{"formula": "pair of neutral Si and Mo atoms in vacuum", "case": "lowest electronic state found, spin-unrestricted", "xc": "scalar-relativistic r2SCAN", "⟨S²⟩ value at R = 0.2 Å": 2.00, "⟨S²⟩ value at R = 0.25 Å": 2.00, "⟨S²⟩ value at R = 0.3 Å": 2.00, "⟨S²⟩ value at R = 0.35 Å": 2.00, "⟨S²⟩ value at R = 0.4 Å": 0.00, "⟨S²⟩ value at R = 0.45 Å": 0.00}
{"formula": "pair of neutral H and Au atoms in vacuum", "case": "lowest electronic state found, spin-unrestricted", "xc": "scalar-relativistic r2SCAN", "⟨S²⟩ value at R = 0.3 Å": 0.00, "⟨S²⟩ value at R = 0.35 Å": 0.00, "⟨S²⟩ value at R = 0.4 Å": 0.00, "⟨S²⟩ value at R = 0.45 Å": 0.00, "⟨S²⟩ value at R = 0.5 Å": 0.00, "⟨S²⟩ value at R = 0.6 Å": 0.00}
{"formula": "pair of neutral Ge and La atoms in vacuum", "case": "lowest electronic state found, spin-unrestricted", "xc": "scalar-relativistic r2SCAN", "⟨S²⟩ value at R = 0.3 Å": 0.75, "⟨S²⟩ value at R = 0.35 Å": 0.75, "⟨S²⟩ value at R = 0.4 Å": 0.75, "⟨S²⟩ value at R = 0.45 Å": 0.75, "⟨S²⟩ value at R = 0.5 Å": 0.75, "⟨S²⟩ value at R = 0.6 Å": 15.75}
{"formula": "pair of neutral K and Ru atoms in vacuum", "case": "lowest electronic state found, spin-unrestricted", "xc": "scalar-relativistic r2SCAN", "⟨S²⟩ value at R = 1.2 Å": 0.75, "⟨S²⟩ value at R = 1.3 Å": 0.76, "⟨S²⟩ value at R = 1.4 Å": 0.75, "⟨S²⟩ value at R = 1.5 Å": 0.75, "⟨S²⟩ value at R = 1.6 Å": 0.76, "⟨S²⟩ value at R = 1.8 Å": 0.77}
{"formula": "pair of neutral Se and Re atoms in vacuum", "case": "lowest electronic state found, spin-unrestricted", "xc": "scalar-relativistic r2SCAN", "⟨S²⟩ value at R = 0.8 Å": 0.76, "⟨S²⟩ value at R = 0.9 Å": 0.76, "⟨S²⟩ value at R = 1 Å": 0.76, "⟨S²⟩ value at R = 1.1 Å": 0.75, "⟨S²⟩ value at R = 1.2 Å": 0.75, "⟨S²⟩ value at R = 1.3 Å": 0.75}
{"formula": "an isolated pair of neutral Co and Pb atoms", "case": "lowest electronic state found, spin-unrestricted", "xc": "scalar-relativistic r2SCAN", "⟨S²⟩ value at R = 0.8 Å": 3.76, "⟨S²⟩ value at R = 0.9 Å": 3.76, "⟨S²⟩ value at R = 1 Å": 3.76, "⟨S²⟩ value at R = 1.1 Å": 3.77, "⟨S²⟩ value at R = 1.2 Å": 3.77, "⟨S²⟩ value at R = 1.3 Å": 0.86}
{"formula": "pair of neutral Y and Nb atoms in vacuum", "case": "lowest electronic state found, spin-unrestricted", "xc": "scalar-relativistic r2SCAN", "remark": "the basis may hold a barely bound electron too tightly", "⟨S²⟩ value at R = 0.35 Å": 1.00}
{"formula": "pair of neutral Cu and I atoms in vacuum", "case": "lowest electronic state found, spin-unrestricted", "xc": "scalar-relativistic r2SCAN", "⟨S²⟩ value at R = 0.3 Å": 0.00, "⟨S²⟩ value at R = 0.35 Å": 2.00, "⟨S²⟩ value at R = 0.4 Å": 1.00, "⟨S²⟩ value at R = 0.45 Å": 2.00, "⟨S²⟩ value at R = 0.5 Å": 2.01, "⟨S²⟩ value at R = 0.6 Å": 2.01}
{"formula": "pair of neutral Mg and Sr atoms in vacuum", "case": "lowest electronic state found, spin-unrestricted", "xc": "scalar-relativistic r2SCAN", "⟨S²⟩ value at R = 3 Å": 0.05, "⟨S²⟩ value at R = 3.25 Å": 0.00, "⟨S²⟩ value at R = 3.5 Å": 0.00, "⟨S²⟩ value at R = 3.75 Å": 0.00}
{"formula": "pair of neutral Tc and Rh atoms in vacuum", "case": "lowest electronic state found, spin-unrestricted", "xc": "scalar-relativistic r2SCAN", "⟨S²⟩ value at R = 1.3 Å": 2.01, "⟨S²⟩ value at R = 1.4 Å": 0.54, "⟨S²⟩ value at R = 1.5 Å": 0.46, "⟨S²⟩ value at R = 1.6 Å": 0.44, "⟨S²⟩ value at R = 1.8 Å": 6.16, "⟨S²⟩ value at R = 2 Å": 6.34}
{"formula": "pair of neutral O and Cu atoms in vacuum", "case": "lowest electronic state found, spin-unrestricted", "xc": "scalar-relativistic r2SCAN", "⟨S²⟩ value at R = 0.9 Å": 0.77, "⟨S²⟩ value at R = 1 Å": 0.77, "⟨S²⟩ value at R = 1.1 Å": 0.75, "⟨S²⟩ value at R = 1.2 Å": 0.75, "⟨S²⟩ value at R = 1.3 Å": 0.76, "⟨S²⟩ value at R = 1.4 Å": 0.76}
{"formula": "an isolated pair of neutral Mn and Sr atoms", "case": "lowest electronic state found, spin-unrestricted", "xc": "scalar-relativistic r2SCAN", "⟨S²⟩ value at R = 0.25 Å": 0.76, "⟨S²⟩ value at R = 0.3 Å": 0.76, "⟨S²⟩ value at R = 0.35 Å": 8.75, "⟨S²⟩ value at R = 0.4 Å": 8.75, "⟨S²⟩ value at R = 0.45 Å": 8.75, "⟨S²⟩ value at R = 0.5 Å": 0.76}
{"formula": "pair of neutral Mn and La atoms in vacuum", "case": "lowest electronic state found, spin-unrestricted", "xc": "scalar-relativistic r2SCAN", "⟨S²⟩ value at R = 0.7 Å": 0.00, "⟨S²⟩ value at R = 0.8 Å": 0.00, "⟨S²⟩ value at R = 0.9 Å": 0.00, "⟨S²⟩ value at R = 1 Å": 0.00, "⟨S²⟩ value at R = 1.1 Å": 0.00, "⟨S²⟩ value at R = 1.2 Å": 0.00}
{"formula": "pair of neutral Xe and Hg atoms in vacuum", "case": "lowest electronic state found, spin-unrestricted", "xc": "scalar-relativistic r2SCAN", "⟨S²⟩ value at R = 0.4 Å": 6.01, "⟨S²⟩ value at R = 0.45 Å": 6.01, "⟨S²⟩ value at R = 0.5 Å": 2.01, "⟨S²⟩ value at R = 0.6 Å": 6.01, "⟨S²⟩ value at R = 0.7 Å": 2.01, "⟨S²⟩ value at R = 0.8 Å": 6.01}
{"formula": "pair of neutral He and Rh atoms in vacuum", "case": "lowest electronic state found, spin-unrestricted", "xc": "scalar-relativistic r2SCAN", "⟨S²⟩ value at R = 1.3 Å": 0.77, "⟨S²⟩ value at R = 1.4 Å": 0.78, "⟨S²⟩ value at R = 1.5 Å": 0.82, "⟨S²⟩ value at R = 1.6 Å": 0.92, "⟨S²⟩ value at R = 1.8 Å": 1.16, "⟨S²⟩ value at R = 2 Å": 3.75}
{"formula": "an isolated pair of neutral Si and Zn atoms", "case": "lowest electronic state found, spin-unrestricted", "xc": "scalar-relativistic r2SCAN", "⟨S²⟩ value at R = 1.1 Å": 2.01, "⟨S²⟩ value at R = 1.2 Å": 2.01, "⟨S²⟩ value at R = 1.3 Å": 2.01, "⟨S²⟩ value at R = 1.4 Å": 2.01, "⟨S²⟩ value at R = 1.5 Å": 2.01, "⟨S²⟩ value at R = 1.6 Å": 2.01}
{"formula": "pair of neutral Co and Sr atoms in vacuum", "case": "lowest electronic state found, spin-unrestricted", "xc": "scalar-relativistic r2SCAN", "⟨S²⟩ value at R = 0.25 Å": 0.76, "⟨S²⟩ value at R = 0.3 Å": 0.76, "⟨S²⟩ value at R = 0.35 Å": 0.76, "⟨S²⟩ value at R = 0.4 Å": 3.76, "⟨S²⟩ value at R = 0.45 Å": 3.75, "⟨S²⟩ value at R = 0.5 Å": 0.81}
{"formula": "pair of neutral Na and Co atoms in vacuum", "case": "lowest electronic state found, spin-unrestricted", "xc": "scalar-relativistic r2SCAN", "⟨S²⟩ value at R = 0.45 Å": 0.00, "⟨S²⟩ value at R = 0.5 Å": 0.00, "⟨S²⟩ value at R = 0.6 Å": 0.00, "⟨S²⟩ value at R = 0.7 Å": 0.00, "⟨S²⟩ value at R = 0.8 Å": 0.00, "⟨S²⟩ value at R = 0.9 Å": 0.00}
{"formula": "pair of neutral Be and S atoms in vacuum", "case": "lowest electronic state found, spin-unrestricted", "xc": "scalar-relativistic r2SCAN", "⟨S²⟩ value at R = 0.07 Å": 2.00, "⟨S²⟩ value at R = 0.1 Å": 2.00, "⟨S²⟩ value at R = 0.125 Å": 2.00, "⟨S²⟩ value at R = 0.15 Å": 2.00, "⟨S²⟩ value at R = 0.2 Å": 0.00, "⟨S²⟩ value at R = 0.25 Å": 0.00}
{"formula": "an isolated pair of neutral Co and Pd atoms", "case": "lowest electronic state found, spin-unrestricted", "xc": "scalar-relativistic r2SCAN", "⟨S²⟩ value at R = 1.3 Å": 3.76, "⟨S²⟩ value at R = 1.4 Å": 3.76, "⟨S²⟩ value at R = 1.5 Å": 3.76, "⟨S²⟩ value at R = 1.6 Å": 3.77, "⟨S²⟩ value at R = 1.8 Å": 3.77, "⟨S²⟩ value at R = 2 Å": 3.78}
{"formula": "an isolated pair of neutral Rb and Hg atoms", "case": "lowest electronic state found, spin-unrestricted", "xc": "scalar-relativistic r2SCAN", "⟨S²⟩ value at R = 0.35 Å": 3.76, "⟨S²⟩ value at R = 0.4 Å": 8.77, "⟨S²⟩ value at R = 0.45 Å": 3.76, "⟨S²⟩ value at R = 0.5 Å": 3.76, "⟨S²⟩ value at R = 0.6 Å": 3.76, "⟨S²⟩ value at R = 0.7 Å": 3.75}
{"formula": "pair of neutral O and Na atoms in vacuum", "case": "lowest electronic state found, spin-unrestricted", "xc": "scalar-relativistic r2SCAN", "⟨S²⟩ value at R = 1.3 Å": 0.76, "⟨S²⟩ value at R = 1.4 Å": 0.76, "⟨S²⟩ value at R = 1.5 Å": 0.76, "⟨S²⟩ value at R = 1.6 Å": 0.76}
{"formula": "pair of neutral Fe and Tl atoms in vacuum", "case": "lowest electronic state found, spin-unrestricted", "xc": "scalar-relativistic r2SCAN", "⟨S²⟩ value at R = 2.4 Å": 4.15}
{"formula": "pair of neutral B and S atoms in vacuum", "case": "lowest electronic state found, spin-unrestricted", "xc": "scalar-relativistic r2SCAN", "⟨S²⟩ value at R = 0.7 Å": 0.75, "⟨S²⟩ value at R = 0.8 Å": 0.75, "⟨S²⟩ value at R = 0.9 Å": 0.75, "⟨S²⟩ value at R = 1 Å": 0.76, "⟨S²⟩ value at R = 1.1 Å": 0.76, "⟨S²⟩ value at R = 1.2 Å": 0.76}
{"formula": "an isolated pair of neutral B and Sb atoms", "case": "lowest electronic state found, spin-unrestricted", "xc": "scalar-relativistic r2SCAN", "⟨S²⟩ value at R = 0.4 Å": 0.00, "⟨S²⟩ value at R = 0.45 Å": 0.00, "⟨S²⟩ value at R = 0.5 Å": 0.00, "⟨S²⟩ value at R = 0.6 Å": 0.00, "⟨S²⟩ value at R = 0.7 Å": 0.00, "⟨S²⟩ value at R = 0.8 Å": 0.00}
{"formula": "pair of neutral Ar and Y atoms in vacuum", "case": "lowest electronic state found, spin-unrestricted", "xc": "scalar-relativistic r2SCAN", "⟨S²⟩ value at R = 0.6 Å": 0.75, "⟨S²⟩ value at R = 0.7 Å": 0.75, "⟨S²⟩ value at R = 0.8 Å": 0.76, "⟨S²⟩ value at R = 0.9 Å": 0.75, "⟨S²⟩ value at R = 1 Å": 8.75, "⟨S²⟩ value at R = 1.1 Å": 3.77}
{"formula": "pair of neutral Ne and Pb atoms in vacuum", "case": "lowest electronic state found, spin-unrestricted", "xc": "scalar-relativistic r2SCAN", "⟨S²⟩ value at R = 0.6 Å": 0.00, "⟨S²⟩ value at R = 0.7 Å": 0.00, "⟨S²⟩ value at R = 0.8 Å": 0.00, "⟨S²⟩ value at R = 0.9 Å": 2.01, "⟨S²⟩ value at R = 1 Å": 2.01, "⟨S²⟩ value at R = 1.1 Å": 2.01}
{"formula": "pair of neutral I and Os atoms in vacuum", "case": "lowest electronic state found, spin-unrestricted", "xc": "scalar-relativistic r2SCAN", "⟨S²⟩ value at R = 0.9 Å": 0.76, "⟨S²⟩ value at R = 1 Å": 0.75, "⟨S²⟩ value at R = 1.1 Å": 0.76, "⟨S²⟩ value at R = 1.2 Å": 3.76, "⟨S²⟩ value at R = 1.3 Å": 3.76, "⟨S²⟩ value at R = 1.4 Å": 0.76}
{"formula": "pair of neutral Y and Ir atoms in vacuum", "case": "lowest electronic state found, spin-unrestricted", "xc": "scalar-relativistic r2SCAN", "⟨S²⟩ value at R = 1.4 Å": 0.00, "⟨S²⟩ value at R = 1.5 Å": 0.00, "⟨S²⟩ value at R = 1.6 Å": 0.00, "⟨S²⟩ value at R = 1.8 Å": 0.00, "⟨S²⟩ value at R = 2 Å": 0.00}
{"formula": "pair of neutral K and Cd atoms in vacuum", "case": "lowest electronic state found, spin-unrestricted", "xc": "scalar-relativistic r2SCAN", "⟨S²⟩ value at R = 3.25 Å": 0.76, "⟨S²⟩ value at R = 3.5 Å": 0.76}
{"formula": "pair of neutral B and Ga atoms in vacuum", "case": "lowest electronic state found, spin-unrestricted", "xc": "scalar-relativistic r2SCAN", "⟨S²⟩ value at R = 1.4 Å": 2.22, "⟨S²⟩ value at R = 1.5 Å": 2.28, "⟨S²⟩ value at R = 1.6 Å": 2.29, "⟨S²⟩ value at R = 1.8 Å": 2.23}
{"formula": "an isolated pair of neutral Mg and Cs atoms", "case": "lowest electronic state found, spin-unrestricted", "xc": "scalar-relativistic r2SCAN", "⟨S²⟩ value at R = 0.5 Å": 3.88, "⟨S²⟩ value at R = 0.6 Å": 0.75, "⟨S²⟩ value at R = 0.7 Å": 0.89, "⟨S²⟩ value at R = 0.8 Å": 1.17, "⟨S²⟩ value at R = 0.9 Å": 3.76, "⟨S²⟩ value at R = 1 Å": 0.78}